Calculated properties

HSE predicts that Sr2Ru3O10 [C2] has a computed least direct gap of 1.76 eV.